Calculated properties

| Compound | Symmetry | System | Theory | Remark | Result | experiment |
|---|---|---|---|---|---|---|
| MgZrPdZn | F-43m | (110) surface, 13.7 Å film | HISS | - | calculated E<sub>gap</sub> 0.00 eV | - |
| GaCu<sub>3</sub>Cd<sub>2</sub> | P6<sub>3</sub>/mmc, no. 194 | - | SevenNet-l3i5 (machine-learned potential) | - | enthalpy of formation -0.06 eV/atom | - |
| Sn<sub>2</sub>Ti<sub>3</sub>Zr<sub>3</sub>Si | P-62m, no. 189 | - | r²SCAN | - | a-axis lattice constant 7.280 Å; lattice parameter c 3.887 Å | - |
| Hf2Zr3TiFeSe2 | Cm | - | HSEsol | doubtful: it includes the strain energy of another functional's geometry | E<sub>mix</sub> (ref. Hf<sub>3</sub>Zr<sub>3</sub>FeSe<sub>2</sub> and Zr<sub>3</sub>Ti<sub>3</sub>FeSe<sub>2</sub>, both P31m) 29.91 meV/atom | - |
| CaRh3Sn2 | P6mm | neutral Sn-on-Rh antisite, 36-atom cell | v2-sregTM | - | DOS near E<sub>F</sub> (about ±0.4 eV) 0.409 states/eV per atom | - |
| Y3Ga2SnGe | Cm | - | PET-OMat-S (machine-learned potential) | - | enthalpy of formation -0.72 eV/atom | - |
| (10-10)-oriented AlZrMg surface | P-62m, no. 189 | 6.8 Å slab | r²SCAN+rVV10 | - | E<sub>vac</sub> − E<sub>F</sub> 3.93 eV | - |
| ScHf2Rh4Zn | R-3m | Cd substituting for Zn, 1 in 4 | r²SCAN | - | substitution energy 0.50 eV | - |
| Pb<sub>2</sub>Pd | I4/mcm, no. 140 | - | SG4 | doubtful: it includes the strain energy of another functional's geometry | enthalpy of formation -0.21 eV/atom | - |
| TaLaGe | P4/nmm, no. 129 | - | HSEsol | - | DOS near E<sub>F</sub> (about ±0.2 eV) 0.587 states/eV per atom | - |
| Li<sub>3</sub>K<sub>2</sub>CsSe<sub>3</sub>O<sub>12</sub> | Imm2, no. 44 | - | SCAN+rVV10 | - | conduction-band effective mass 0.62 m0 | - |
| Ga6N2P3As | Cm | - | r²SCAN | - | mean atomic volume 17.3 A^3/atom | - |
| MgPt2Zn2Ga2 | R-3m | neutral Ga vacancy, 28-atom cell, from the pure elements | GGA-PBEsol | - | formation energy E<sub>f</sub> 1.39 eV | - |
| Sn<sub>3</sub>Au<sub>2</sub> | R-3c, no. 167 | - | r²SCAN | - | mean atomic volume 25.0 A^3/atom | - |
| Co<sub>3</sub>FeSi<sub>2</sub> | C2/m, no. 12 | - | GGA-PBEsol | - | mean atomic volume 10.5 A^3/atom | - |
| TaNbCo | Fmmm | Zn substituting for Co, 1 in 12 | PET-OMat-S (machine-learned potential) | - | substitution energy 0.94 eV | - |
| (0 1 0)-oriented SnPbSTe surface | P2<sub>1</sub>/m, no. 11 | 8.6 Å slab | HSE12 | - | valence band maximum below the vacuum level 4.97 eV | - |
| Ti2NbZn | P4/mmm | - | LDA | - | DOS near E<sub>F</sub> (about ±0.4 eV) 1.059 states/eV per atom | - |
| Fe<sub>4</sub>ScLuC<sub>4</sub> | F222, no. 22 | - | r²SCAN | - | mean atomic volume 10.5 A^3/atom | - |
| TbTaO4 | C2/c | (010) surface, 10.9 Å film | GGA-PBEsol | - | average nearest-neighbor distance 1.936 Å; slab thickness between the outermost nuclei 10.16 Å; shortest interatomic contact 1.841 Å | - |
| In<sub>2</sub>NAs | Pmc2<sub>1</sub>, no. 26 | neutral V<sub>In</sub> center (site 2 of 2), 32-atom cell, μ<sub>i</sub> = μ<sub>i</sub>(pure element) | r²SCAN | - | formation energy E<sub>f</sub> 3.47 eV | - |
| NpS | Fm-3m | - | MS-PBEl | - | DOS near E<sub>F</sub> (about ±0.4 eV) 2.817 states/eV per atom; electron spin polarization in an energy window around E<sub>F</sub> 81.53 %; highest spin magnetic moment among all atomic sites 3.777 μ_B | ordered moment = 0.9 μB (for Np, 4.2 K) |
| GaCu<sub>3</sub>La<sub>2</sub>Ge<sub>4</sub> | P-4m2, no. 115 | neutral Ga<sub>Ge</sub> center (site 3 of 3), 30-atom cell, μ<sub>i</sub> = μ<sub>i</sub>(pure element) | GGA-PBEsol | - | formation energy E<sub>f</sub> 0.05 eV | - |
| Rb2BaCd2Se4 | C2/m | - | AK13 | - | calculated E<sub>gap</sub> 3.00 eV | - |
| Sn<sub>2</sub>In<sub>4</sub>Ag<sub>2</sub>AuCu<sub>3</sub> | Fmm2, no. 42 | - | r²SCAN+SOC | doubtful: it includes the strain energy of another functional's geometry | enthalpy of formation -0.03 eV/atom | - |
| SrLi<sub>2</sub>Na<sub>2</sub>P<sub>2</sub> | R-3m, no. 166 | - | GGA-PBEsol | - | mean atomic volume 20.4 A^3/atom | - |
| CuPt<sub>2</sub>Co<sub>4</sub> | R-3m, no. 166 | - | GGA-PBEsol | - | net spin moment 1.06 μ_B/atom | - |
| (11-20)-oriented Al<sub>2</sub>Ga<sub>2</sub>NP<sub>3</sub> surface | R3m, no. 160 | 9.2 Å slab | HISS | doubtful: it includes the strain energy of another functional's geometry | surface energy γ 0.53 J/m2 | - |
| Y3Ag2Al | P-3m1 | neutral Y-on-Al antisite, 36-atom cell, from the pure elements | HSE | doubtful: it includes the strain energy of another functional's geometry | formation energy E<sub>f</sub> 2.64 eV | - |
| TiCoScSi<sub>2</sub> | C2/m, no. 12 | Mn<sub>Co</sub> center, sublattice concentration 1/6 | LDA | - | DOS near E<sub>F</sub> (about ±0.4 eV) 0.690 states/eV per atom | - |
| Mn<sub>3</sub>Nb<sub>6</sub>O<sub>11</sub> | P-3m1, no. 164 | neutral V<sub>O</sub> center (next to 2 Mn and 2 Nb), supercell of 40 atoms | r²SCAN+rVV10 | not the ground state | total spin moment per cell 30 μ_B; highest spin magnetic moment among all atomic sites 4.357 μ_B | - |
| Cr<sub>4</sub>NbHf | F-43m, no. 216 | Mn<sub>Cr</sub> center, sublattice concentration 1/16 | r²SCAN+rVV10 | - | DOS near E<sub>F</sub> (about ±0.4 eV) 0.729 states/eV per atom | - |